Calculated properties

According to a mean-field microkinetic model on optB88-vdW//rev-vdW-DF2 (worse than guessing on published processes), thermal ALD of Ni on Ni(111) from Ni(iPr-dad)2, then O2, then CH3OH (doses: 10 Pa for 2 s then 100 Pa for 10 s then 100 Pa for 10 s, with 5 s purges, iPr-dad: 1,4-diisopropyl-1,4-diazabutadiene) (remark: this model missed its lab check; the model has no sink for the precursor's carbon, so any that stays limits growth; saturation is unsure, as dense layers rebuild the surface) has an onset temperature of the ALD window in a scan from 50 to 400 °C of 275 °C.